Computed values

sapphire (Al2O3), N(O)-Ga(Al) complex, charge +2, spin 1/2, about C1 symmetry, nucleus: Al with 5 O at 1.84 to 1.98 Å and 1 N at 1.96 Å, 1.96 Å from the atom with the most spin by HSE06 (remark: the isotropic part lacks core polarization) => ²⁷Al principal hyperfine constant A_ii (smallest in magnitude) -18.8 MHz, aluminum-27 A-tensor principal value ranked second by magnitude -20.3 MHz, aluminum-27 A-tensor principal value with the largest magnitude -20.4 MHz
wurtzite AlN [P63mc, hexagonal], Mg(Al)-Ca(Al) complex, charge -1, spin 1/2, about Cs symmetry, nucleus: Al with 4 N at 1.88 to 1.90 Å, 3.22 Å from the atom with the most spin by HSE06 (remark: the isotropic part lacks core polarization) => ²⁷Al principal hyperfine constant A_ii (smallest in magnitude) 0.46 MHz, aluminum-27 A-tensor principal value ranked second by magnitude 0.57 MHz, aluminum-27 A-tensor principal value with the largest magnitude 2.54 MHz